First-principles data

r²SCAN+rVV10 gives the (11-20) surface of wurtzite AlAs (P63mc) a γ_surf of 0.9 J/m2. r²SCAN+rVV10 predicts that NaSc₂HfO₂N₂ (#166) has a volumetric mass density of 6.36 g/cc, an E_hull (compound itself excluded from the hull) of 18 meV atom⁻¹, an E_coh per atom of 6.60 eV atom⁻¹ and a DOS at the Fermi level of 0.11 per eV per atom.